Compound; Symmetry; Case; Theory; Remark; Result
Ag2O4TiZn; P-3m1; -; DFT (PBEsol); -; net spin moment 0.07 μ_B/atom
Mn3O8V; Pmmm; (010) biaxial strain, ε = +0.5%; MACE-MPA-0 (machine-learned potential); -; V/N 10.1 Å³/atom
FeNiPt; P3m1; -; optB86b-vdW; -; net spin moment 1.24 μ_B/atom
Se3Y4; R-3m; -; DFT (PBE); -; V/N 26.0 Å³/atom
AlSb; Pmmn; (100) biaxial strain, ε = -1.6%; DFT (PBEsol); -; "N(E) within ~0.2 eV of EF 0.462 states/eV per atom; mean carrier speed at the Fermi energy 7.214 10⁵ m/s; strain energy Es 3.555 meV per atom; mean in-plane stress (negative in compression) -1.585 GPa"
SnTe; Fm-3m; on the lattice of GeTe; WC; doubtful; N(E) within ~0.2 eV of EF 0.070 states/eV per atom
CoCu3; P-6m2; -; EAM (force field); -; "C44 37.35 GPa; Poisson's ratio (Hill) 0.334; longitudinal wave speed cL in a polycrystal 4.818 km/s; polycrystalline shear wave velocity 2.407 km/s; Debye temperature ΘD from the average sound velocity 353.7 K"
Mg2ZnO3; I4/mmm; +1.6% uniaxial strain along [100], other dimensions held; rigid-ion Morse (force field); -; "strain energy Es 2.282 meV per atom; uniaxial normal stress (compression negative) 4.779 GPa"